Simulation summary

* Ge3N4 in No. 220, at 15 GPa: rSCAN (remark: doubtful) harmonic mean of the directional hole effective masses 1.442 m_0
* Ca2CdGeO5 in Pmm2, +3% shear strain between [100] and [001]: DFT (PBE) average nearest-neighbour interatomic distance 1.991 Å, minimum first-shell distance around Cd 2.103 Å, distance from Cd to its farthest first-shell neighbor 2.170 Å
* 4H-Ag in P63/mmc, started as P63/mmc: DFT-LDA (remark: doubtful) mean Fermi velocity ⟨vF⟩ 13.54 10⁵ m/s
* Zn2Cd2STe3 in No. 8: PBE+D3 V/N 29.2 Å^3/atom